Simulation summary

## C20H24Cl4N2O4Pd (P-1)
r2SCAN+rVV10 results
avg. Bader charge (N): -1.36 e
avg. Bader charge (H): 0.26 e
avg. Bader charge (Pd): 0.65 e
avg. Bader charge (C): 0.15 e
avg. Bader charge (O): -1.23 e
avg. Bader charge (Cl): -0.57 e